Crystal & Case & Theory & Remark & net Co loading per cycle at T = 200 °C [atoms/nm²] & net Si loading per cycle at T = 200 °C [atoms/nm²] & net Co loading per cycle at T = 300 °C [atoms/nm²] & net Si loading per cycle at T = 300 °C [atoms/nm²] & net Co loading per cycle at T = 400 °C [atoms/nm²] & net Si loading per cycle at T = 400 °C [atoms/nm²] \\
\hline
CoCl$_{2}$(TMEDA)/SiH$_{3}$Cl thermal ALD process for CoSi$_{2}$ on CoSi$_{2}$(110) with mixed Co/Si termination & doses: 10 Pa for 2 s then 100 Pa for 10 s, with 5 s purges, tmeda: tetramethylethylenediamine & a mean-field microkinetic model on RPBE//rev-vdW-DF2 (worse than guessing on published processes) & this model missed its lab check; growth from the precursor alone may be false; the model has no sink for the precursor's carbon, so any that stays limits growth; some by-products' volatility is assumed; no growth of CoSi2; that may be false, as this functional puts deposition too far uphill & 0.00 & 0.0053 & 0.00 & 0.0077 & 0.00 & 0.0097 \\